| Compound | System | Theory | Remark | Result |
|---|---|---|---|---|
| reaction Pt(CH3)3(Cp)* → Pt(CH2)(CH3)2(Cp)* + H* on Si-terminated PtSi(011) (axes b < a < c) precovered with 3.8 N(CH3)2 per nm² | simulation cell of 1.58 nm² in the surface plane | harmonic transition-state theory on RPBE//rev-vdW-DF2 | may be too fast, as any rise to the separated fragments isn't counted; the reactant is unbound in this method, so this means little | log10 of the forward rate constant in s⁻¹ (200 °C) -8.9; log10 of the forward rate constant in s⁻¹ (300 °C) -5.2; log10 of the forward rate constant in s⁻¹ (400 °C) -2.6 |
| amorphous HfO2 bearing 6.7 OH groups per square nanometer | C atom (in C6H19AlN3; bonded to 3 H and N; one of 6 alike) of reacted Al(NMe2)3 (turned into C6H19AlN3 (with H from the slab, on Hf and O)), surface coverage 0.84 nm⁻² | r²SCAN+rVV10 | one small patch, and a learned potential made the glass; other products may be lower | shortest bond length C-H 1.09 Å; longest bond length C-H 1.10 Å; bond length C-N 1.47 Å; height above the adsorbate-free surface's top heavy atom 1.6 Å |
| a-Si3N4 with 4.3 NH2/nm² and 4.3 NH/nm² | C atom (in a molecule with no bond to the surface; bonded to H, 2 C and Ru; one of 8 alike) of intact adsorbed Ru(EtCp)2, surface coverage 0.86 nm⁻² | HSE06 ΔSCF on r²SCAN+rVV10 geometries | its lab check passed, but had no case like this; one small patch, and a learned potential made the glass; the surface is metastable, as it has a lower form | core-level C 1s binding energy (from the vacuum level of the adsorbate-free surface, calibrated to one measured line) 289.00 eV |
| ferroelectric Pca21-phase Hf0.5Zr0.5O2 with uncompensated V_O (1.56% of O sites) | in-plane cell vectors of the polar phase's (111) plane scaled by 0% biaxial strain, own orientation of lowest energy, one special quasi-random Hf16Zr16O63 cell | r²SCAN+rVV10 | - | mean Bader charge of Hf 2.73 e; mean Bader charge of Zr 2.62 e; mean Bader charge of O -1.36 e |
| inward diffusion of F at the Si/Ti-terminated Ti5Si3(0001) surface | 2.1 F atoms/nm², from its most stable site up to 2.15 Å deep to that 2.15 to 4.3 Å deep | r²SCAN+rVV10 on rescaled rev-vdW-DF2 geometries | not checked against measurements; the slab may have a lower magnetic state; not fully relaxed | overall barrier (without zero-point energy) 1.78 eV |
| aqueous conversion of [Ti(C2H4NO2)(OH)(H2O)3]²⁺ (distorted octahedral, singlet, ligand bound by 1 O on N and 1 carbonyl O, protonated at amide N) to [Ti(C2H4NO2)(OH)(H2O)4]²⁺ (pentagonal bipyramidal, singlet, ligand bound by 1 O on N and 1 carbonyl O, protonated at amide N) | balanced by liquid water; ligand, in any protonation state: acetohydroxamate | ωB97M-V/SMD//B3LYP-D4 with no outer waters | not checked against measurements | standard Gibbs energy change at 25 °C 6.7 kJ/mol |
| SiH3 adsorbed on Si-terminated MnP-type RhSi(011) (axes b < a < c) precovered with 8.8 Cl per nm² | 1.58 nm² cell | optB88-vdW//rev-vdW-DF2 | the same calculation in rev-vdW-DF2 missed its lab check on clean surfaces; an adsorbed state may be short-lived | change in adsorption energy from the clean surface (positive if weaker) 0.31 eV |
| polar Pca2_1 Hf0.5Zr0.5O2(001) slab between the Ti faces of two TiN(111) electrodes shorted together | 8 cation planes thick, ordered alloy, rock-salt TiN strained to fit the film, abrupt single-domain model, polarization counted from cubic fluorite, with Pt in place of the metal of the electrode's first plane at its top interface, polarized toward the top interface, planes counted from the interface that the polarization points away from | r²SCAN+rVV10 | not checked against measurements; an electrode reconstructed | mean cation Bader charge in cation plane 7 2.67 e; mean cation Bader charge in cation plane 8 2.46 e |
| Si3Ge (P-4m2) with Zn on 2.08% of the Si sites (7.5×10²⁰ cm⁻³) | ordered alloy, periodic array of neutral dopants, site beside 2 Si and 2 Ge, at the undoped r2SCAN lattice, site symmetry mm2, no spin-orbit coupling | r2SCAN | not checked against measurements; another form is close in energy, and other methods may prefer it; the Fermi level is uncertain | Fermi level below the valence band edge 0.354 eV; Fermi level below the conduction band edge 0.751 eV |
| cubic Y2O3 | Ge_Y–Zr_Y pair, charge +1, spin 1/2, on the Y site with 6 O at a mean 2.28 Å and the Y site with 6 O at a mean 2.28 Å, about C1 symmetry, nucleus: O with 3 Y at 2.23 to 2.26 Å and 1 Ge at 2.46 Å, 2.46 Å from the atom with the most spin | r²SCAN on HSE06 geometries | this charge is never the stable one; in a test radical the isotropic part was over 25% off the all-electron value | isotropic ¹⁷O hyperfine coupling a -55.1 MHz; axial ¹⁷O hyperfine coupling b (A∥ = a + 2b) -14.7 MHz |
| amorphous SiO2 slab bearing 4.1 OH per square nanometer of surface | band of the Si-O stretch of OH bonded to Si (mixed with the motion of the slab's own bonds; the higher in wavenumber of 2 such; one mode per cell) at the reacting site before the step O-H* + O-Si(nPr)Cl2* → (O)2Si(nPr)Cl* + HCl (earlier: Si(nPr)Cl3 binds at O-H and loses Cl as HCl), lateral cell size 1.5 nm² | rev-vdW-DF2 | such values missed their lab check in r2SCAN+rVV10; one small patch, and a learned potential made the glass | harmonic wavenumber 964 cm-1 |
| Co_i in amorphous Y2O3 | ε_F = E_g/2, referenced to the VBM | r2SCAN | not checked against measurements; a learned potential made the glass | most stable charge state 1 e |